Calculated properties

With PBEsol+D3(BJ), we obtain for an isolated sheet of CdBr2 an electron affinity of 3.74 eV.
With DFT (PBE), we obtain for Ni4GeSi3 (space group No. 146) an E_f of -0.31 eV atom⁻¹.
Calculations on WMoS3Se (space group P3m1) (+0.8% biaxial strain in the (0001) plane) with DFT (PBE) yield a calculated smallest valence-to-conduction band gap at the same k-point of 0.706 eV.
With SevenNet-0 (machine-learned potential), we obtain for Li2InFeO4 (space group No. 119) an elastic stiffness c44 of 65.49 GPa.
Calculations on MgCdSnGeO6 (space group No. 146) (-3% biaxial strain in the (0001) plane) with DFT (PBEsol) yield an atomic volume of 10.6 Å3/atom.
Calculations on RuCoNi (space group No. 107) with LAK yield an electronic density of states near the Fermi level (within about 0.2 eV) of 0.769 states/eV per atom, an average electron speed at the Fermi level of 3.924 10⁵ m/s, a spin polarisation near the Fermi level of -21.67 % and a maximum atom-resolved spin moment of 2.023 Bohr magnetons.
Calculations on BaSrZrSnO6 (space group No. 84) with rigid-ion Morse (force field) (remark: doubtful; without LO-TO splitting) yield a maximum zone-center phonon frequency (no LO-TO splitting) of 904 cm⁻¹.
With GFN1-xTB (tight binding), we obtain for Ge2C3 (space group R3m) (at 4 GPa) an electronic density of states near the Fermi level (within about 0.2 eV) of 0.178 states/eV per atom.
Calculations on YInN2 (space group No. 123) (-2% biaxial strain in the (001) plane) with DFT (PBE) yield an atomic volume of 13.7 Å3/atom.
With hybrid DFT (HSE06), we obtain for NaLaTi2O6 (space group I-42m) (-2.4% biaxial strain in the (001) plane) a calculated bandgap energy of 3.63 eV.
Calculations on CdI2-type MgI2 (space group P-3m1) with HSE06@PBE yield a calculated smallest valence-to-conduction band gap at the same k-point of 4.746 eV.
With HSE06@PBE, we obtain for Al2Hf2O7 (space group C2/m) a calculated smallest valence-to-conduction band gap at the same k-point of 5.408 eV.